We ran SevenNet-l3i5 (machine-learned potential) on cubic Pd$_2$Yb (space group Fd-3m) and found that its ν$_{VRH}$ is 0.366, its longitudinal sound speed in the polycrystalline material is 3.642 km/s, its polycrystalline transverse sound velocity is 1.676 km/s and its Debye temperature from elastic wave velocities is 211.4 K.
We ran r²SCAN on Ca6HfO8 (space group Fm-3m) and found that its ν$_{VRH}$ is 0.223, its longitudinal sound speed in the polycrystalline material is 7.085 km/s, its polycrystalline transverse sound velocity is 4.231 km/s and its Debye temperature from elastic wave velocities is 571.6 K.
When cubic SnZr$_3$ (space group Pm-3m) is calculated with r²SCAN, the ν$_{VRH}$ is 0.324, the longitudinal sound speed in the polycrystalline material is 4.696 km/s, the polycrystalline transverse sound velocity is 2.398 km/s and the Debye temperature from elastic wave velocities is 284.2 K.
We ran r²SCAN on cubic Sc$_4$P$_3$Se (space group Pm-3m) and found that its ν$_{VRH}$ is 0.218, its longitudinal sound speed in the polycrystalline material is 7.147 km/s, its polycrystalline transverse sound velocity is 4.290 km/s and its Debye temperature from elastic wave velocities is 528.7 K.
When orthorhombic ScYO$_3$ (space group Pmn2$_1$) is calculated with r²SCAN (remark: doubtful), the ν$_{VRH}$ is 0.326 and the longitudinal sound speed in the polycrystalline material is 6.830 km/s.
We ran PBEsol on FrLiAg2S2 (space group C2/m) and found that its ν$_{VRH}$ is 0.266, its longitudinal sound speed in the polycrystalline material is 2.120 km/s, its polycrystalline transverse sound velocity is 1.197 km/s and its Debye temperature from elastic wave velocities is 126.0 K.
When double perovskite MoNiBa$_2$O$_6$ is calculated with PBEsol, the ν$_{VRH}$ is 0.283, the longitudinal sound speed in the polycrystalline material is 6.004 km/s, the polycrystalline transverse sound velocity is 3.301 km/s and the Debye temperature from elastic wave velocities is 469.5 K.
We ran r²SCAN+D3(BJ) on Al2Se3 (space group Cmc21) (remark: doubtful) and found that its ν$_{VRH}$ is 0.265.